## wurtzite GaN co-doped with Mg (25% of cation sites) and Nb (12.5% of cation sites), 0 GPa, Ga30Mg12Nb6N48 quasirandom supercell, single configuration
HSE06 on r²SCAN+rVV10 geometries results
remark: this method missed its lab check
theoretical band gap (counting any defect levels): 2.38 eV